DFT-r2SCAN gives ScZrAu$_{6}$ (space group P4/mmm) an average DOS within approximately ±0.2 eV of the Fermi level of 0.794 states/eV per atom. DFT-r2SCAN gives WTiSi3C5 (space group P3m1) (-2.4% uniaxial strain along [11-20], other dimensions held) (remark: doubtful: the cells may differ in a second way, such as a distortion that only some of them made, so their differences needn't come from the stated change) an average DOS within approximately ±0.2 eV of the Fermi level of 0.222 states/eV per atom, a ΔE vs. the undeformed cell of 5.555 meV/atom and an applied uniaxial stress (σ > 0 for tension) of -8.861 GPa. DFT (LDA) gives Cs$_{3}$AgTe (space group P6$_{3}$/m) (uniaxially strained by -1.5% along [0001]) (remark: doubtful) an average DOS within approximately ±0.2 eV of the Fermi level of 0.356 states/eV per atom. SCAN gives NbRuIrCo (space group Pmmm) (at 6 GPa) an average DOS within approximately ±0.2 eV of the Fermi level of 0.740 states/eV per atom and a ⟨v$_{F}$⟩ of 4.317 10⁵ m/s. WC predicts that CdCoOS (space group P4/nmm) has an average DOS within approximately ±0.2 eV of the Fermi level of 0.549 states/eV per atom, a spin polarisation of the electronic states near the Fermi level of -22.94 % and a largest atomic spin magnetic moment of 0.601 Bohr magnetons. r2SCAN+D3(BJ) predicts that Sc2HfN (space group Immm) has an average DOS within approximately ±0.2 eV of the Fermi level of 0.740 states/eV per atom and a ⟨v$_{F}$⟩ of 2.846 10⁵ m/s. DFT-HSE06 gives SrCuPb (space group P6$_{3}$/mmc) (remark: doubtful: it relaxed to a cell whose proportions differ from the given one's by over 8%) an average DOS within approximately ±0.2 eV of the Fermi level of 0.783 states/eV per atom. rev-vdW-DF2 gives Zr$_{2}$Au (space group I4/mcm) an average DOS within approximately ±0.2 eV of the Fermi level of 1.242 states/eV per atom.